* monoclinic GdBi₂₃Se₃₀S₆ (Cm): r²SCAN+rVV10 mass per unit volume 7.03 g/cm^3, energy relative to competing phases 96 meV per atom, cohesive energy 3.13 eV/atom
* monoclinic Sc₄Hf₃S₁₂ (C2/m): r²SCAN+D4 mass per unit volume 4.39 g/cm^3, energy relative to competing phases 29 meV per atom